- rutile manganese difluoride (space group P42/mnm): DFT (PBEsol) calculated band gap E_g 2.04 eV; vs lab value: band gap = 9.0 eV (rutile)
- TaSiGe2 (space group P-4m2): DFT (PBEsol) density of states N(E) averaged over approximately E_F ± 0.2 eV 0.755 states/eV per atom
- BaCaSn2O6 (space group Fm-3m): rigid-ion Morse (force field) (remark: without LO-TO splitting) highest phonon wavenumber at q = 0 (without LO–TO splitting) 874 1/cm
- ordered Cd0.8Hg0.2Te (space group R3m): revPBE cell volume per atom 38.2 Å^3/atom